* WTiO4 (space group I41md): LDA (remark: doubtful: it includes the strain energy of another functional's geometry) ΔEf -2.80 eV/atom